Computed values

r2SCAN+U gives cubic CaNpF6 [Fm-3m, No. 225] a mean Bader charge (Ca) of 1.72 e, a mean Bader charge (Np) of 2.84 e and a mean Bader charge (F) of -0.76 e. r2SCAN predicts that CaSnWO6 [P-31c] has a mean Bader charge (Ca) of 1.68 e, a mean Bader charge (Sn) of 2.59 e, a mean Bader charge (W) of 3.16 e and a mean Bader charge (O) of -1.24 e. r2SCAN predicts that hexagonal BaPbSi3O9 [P-6c2, No. 188] has a mean Bader charge (Ba) of 1.72 e, a mean Bader charge (Pb) of 2.34 e, a mean Bader charge (Si) of 3.33 e and a mean Bader charge (O) of -1.56 e. r2SCAN predicts that tetragonal Mg2WPt9 [P4/mmm, No. 123] has a mean Bader charge (Mg) of 1.66 e, a mean Bader charge (W) of 1.45 e and a mean Bader charge (Pt) of -0.53 e.